First-principles data

| Formula | Symmetry | Theory | Remark | Electron effective mass m* [m_e] |
|---|---|---|---|---|
| Mg3BiI3 | Pm | LDA | - | 0.19 |
| NaLuPo2 | R-3m | WC | - | 0.42 |
| ordered Ge0.5Si2Sn0.5C2 | I-4 | HSE06 | - | 0.28 |
| Ag2HgSiSSe3 | Cm | TPSS | doubtful: the gap is so narrow that the bands may be inverted | 0.09 |
| Ag2HfCl2Br4 | C2/m | PBEsol | - | 0.72 |
| ScNaTe2 | P-3m1 | HLE17 | doubtful | 1.04 |
| Na2CaSbH | P4/mmm | PBEsol | - | 0.36 |
| ordered Hg0.25Mg0.75Te0.75Se0.25 | Pm | PBEsol | - | 0.10 |